Calculated properties

Compound, Space group, Case, Functional, Remark, ¹⁴N NQCC [MHz], net spin within the atom's Voronoi cell [electrons]
wurtzite aluminium nitride, -, "nitrogen vacancy paired with magnesium replacing aluminum, charge -1, spin 1/2, about Cs symmetry, nucleus: N with 4 Al at 1.87 to 1.91 Å, 4.87 Å from the atom with the most spin, mean of 2 alike", r²SCAN on HSE06 geometries, -, -0.09, 0.048
wurtzite GaN, P63mc, "B on Ga's site next to Li on Ga's site, charge -1, spin 1/2, about C1 symmetry, nucleus: N with 1 B at 1.65 Å and 3 Ga at 2.00 to 2.01 Å, 2.51 Å from the atom with the most spin", r²SCAN on HSE06 geometries, -, 0.89, 0.083
BN, F-43m, "C on B's site next to Mg on B's site, charge +1, spin 1/2, about Cs symmetry, nucleus: N with 3 B at 1.52 to 1.53 Å and 1 Mg at 1.85 Å, with the most spin", r²SCAN on HSE06 geometries, -, -0.51, 0.305
β-trisilicon tetranitride, -, "lead replacing silicon, charge -1, spin 1/2, about Cs symmetry, nucleus: N with 2 Si at 1.65 to 1.66 Å and 1 Pb at 2.15 Å, 2.15 Å from the atom with the most spin, mean of 2 alike", r²SCAN on HSE06 geometries, this charge is never the stable one, -1.77, 0.183